When perovskite ScGdO₃ (at 300 K) is calculated with r2SCAN meta-GGA, the frequency at which the normalised accumulated lattice thermal conductivity reaches 50% is 56 cm⁻¹ and the frequency at which the normalised accumulated lattice thermal conductivity reaches 90% is 258 cm⁻¹.

When Ni2GaO2(BO3) (space group Pbam) is calculated with r2SCAN+U, the single-axis rms displacement u_rms (Ni, 0 K) is 0.038 Å, the single-axis rms displacement u_rms (Ga, 0 K) is 0.036 Å, the single-axis rms displacement u_rms (B, 0 K) is 0.049 Å and the single-axis rms displacement u_rms (O, 0 K) is 0.051 Å.

When SrGeIrO6 (space group P-31c) (at 300 K) is calculated with r2SCAN meta-GGA, the median phonon group velocity (heat-carrying modes, minimum-κ direction) is 1.9 km/s and the median heat-carrier lifetime in the least thermally conductive direction is 15 ps.

We ran r2SCAN meta-GGA on VNbBaO₆ (space group P3, trigonal) and found that its largest electro-optic tensor element rij is 6.88 pm/V, its largest EO figure of merit n³r is 61.7 pm/V and its max. EO figure of merit n³r/εr (εr parallel to the field) is 3.12 pm/V.